DFT results

AlIBr4 (C2) was studied in hybrid DFT (HSE06), where its computed minimum direct band gap equals 2.69 eV.
Within hybrid DFT (HSE06), NaTl2ScBr6 (Fm-3m) is found to have a computed minimum direct band gap of 4.37 eV.
Ca2NF (Fd-3m) was studied in hybrid DFT (HSE06), where its computed minimum direct band gap equals 3.00 eV.
GeIBr (P3m1) was studied in hybrid DFT (HSE06), where its computed minimum direct band gap equals 2.84 eV.
Within hybrid DFT (HSE06), BaSnP2S6 (P21) is found to have a computed minimum direct band gap of 3.37 eV and a computed fundamental gap including spin–orbit effects of 3.33 eV.
WI4F2 (C2/m) was studied in hybrid DFT (HSE06), where its computed minimum direct band gap equals 0.50 eV.
AuScCl4 (C2/c) was studied in hybrid DFT (HSE06), where its computed minimum direct band gap equals 3.11 eV and its computed fundamental gap including spin–orbit effects equals 2.88 eV.
LaHI2 (P6_3/mmc) was studied in hybrid DFT (HSE06), where its computed minimum direct band gap equals 4.06 eV.